Calculated properties

Cr<sub>3</sub>Te<sub>4</sub> (No. 12) by PBEsol -> volume 23 Å³ per atom